DFT results

Q: What does HSE06-D3(BJ)//r2SCAN+rVV10 give for the reaction Cu* + 2 Cl* + 2 CH3OH(g) → Cu vacancy + Cu(OCH3)2(g) + 2 HCl(g) at a top Cu atom (originally bonded to 4 Cl) on (001)-oriented CuCl2 surface (simulation cell with a 1.67 nm² cross-section parallel to the surface) (remark: r2SCAN+rVV10 missed its lab check on which materials etch; a lower magnetic state may exist; its electronic state is in doubt)?
A: The overall reaction energy per atom removed is 5.30 eV.